LaNbO4 (I41/a), O vacancy / r2SCAN with HSE06 band edges / (-2/-1) charge transition level below the CBM 0.51 eV